{"compound": "ordered Hf0.5Zr0.25Ti0.25O2", "space_group": "C222", "method": "r²SCAN", "remark": "doubtful: it includes the strain energy of another functional's geometry", "energy of mixing ΔE_mix (reference states: HfZrO4 and HfTiO4, both in space group I-4m2) [meV/atom]": 5.538}